Computed values

compound; symmetry; case; functional; remark; result
AsBa2; Fm-3m; -; vdW-DF2; -; calculated band gap 0.00 eV
ScHf2Si2; P4/mbm; -; PBEsol; -; bulk modulus 133 GPa
S7SeSn3Zr; P1; Bi(S) (site 3 of 7), 1 in 14; vdW-DF-cx; -; calculated gap between filled and empty levels 0.000 eV
MgPb3S4 (10-10); R-3m; 5.8 Å film; PET-OMAD-S (machine-learned potential); -; surface energy 0.51 J/m²
BGe2Hf6; P31m; -; HSE06; -; density of states within about 0.4 eV of the Fermi level 0.411 states/eV per atom
Al5PSb4 (11-20); R3m; 4.3 Å film; N12; -; ionization potential 5.03 eV
HfMg3Zr12; P4/mmm; Cu(Mg) (site 1 of 2), 1 in 6; SG4; doubtful: it includes the strain energy of another functional's geometry; substitution energy 0.21 eV
PtIn2; Fm-3m; Ta substituting for In, 1 in 16; HSE06; -; density of states within about 0.4 eV of the Fermi level 0.416 states/eV per atom
Co9LuY2; R-3m; -; N12; -; net moment 0.79 μB per atom
Fe4Mn3Ni4Pd3; P4mm; Cu(Ni) (site 4 of 4), 25% Cu; optB88-vdW; -; "density of states within about 0.4 eV of the Fermi level 0.960 states/eV per atom; spin polarisation near the Fermi level -41.86 %; net spin moment of the cell 24.5 μB; largest spin moment on one atom 3.587 μB"
HfNbZn8Zr2; Cm; neutral Hf(Zn) (site 3 of 4), 36-atom cell, from the pure elements; HSE06; doubtful: it includes the strain energy of another functional's geometry; defect formation energy 1.01 eV
Nb2TaW8 (001); C2/m; 6.9 Å film; PBEsol; -; density of states within about 0.2 eV of the Fermi level 0.922 states/eV per atom
Co4Ir2TaTi; Pmm2; neutral Vac(Co) (site 2 of 4), 32-atom cell, from the pure elements; r²SCAN; -; defect formation energy 0.94 eV
Br5K2Sb (001); C2; 15.7 Å film; HSE06; -; calculated band gap 2.21 eV
InAl8; I4/mmm; neutral In-on-Al antisite (next to 10 Al and 2 In), 27-atom cell, Al-rich; PET-OMat-S (machine-learned potential); -; defect formation energy -0.09 eV
CuPt2S4; P-1; Te(S) (next to 2 Cu and 2 Pt), 1 in 24; HSE06; -; substitution energy 0.39 eV